* LLF (LiLuF<sub>4</sub>) (P2/c): GGA-PBEsol (remark: doubtful) hole mass (harmonic mean over directions) 5.316 m_e